Calculated properties

- W(110), with half a layer of O in threefold hollows (2×1), Mo(CO)6 adsorbed, 1.13 nm² cell, gas at 10 Pa: transition-state theory on r²SCAN+rVV10 (remark: not checked against measurements; a bond of the adsorbed molecule is much longer than in the gas) log10 θ_mol,eq (fractional, non-reactive) at 250 °C -4.5
- wurtzite-type CoO(0001) surface with a bridging OH coverage of 5.7 nm⁻² (model of the native oxide of Co), reaction O-H* + HfCp(NMe2)3 → O-Hf(C5H5)(NMe2)2* + HNMe2 (HfCp(NMe2)3 = (cyclopentadienyl)tris(dimethylamido)hafnium), at a gas pressure of 10 Pa, in a 1.40 nm² simulation cell: transition-state theory on rev-vdW-DF2//r²SCAN+rVV10 (remark: not checked against measurements; an upper limit; this method nearly closes the oxide's gap) activation energy from the local Arrhenius slope for gaseous product desorption at 250 °C 0.37 eV, base-10 logarithm of the product desorption rate constant in s⁻¹ at 250 °C 13.0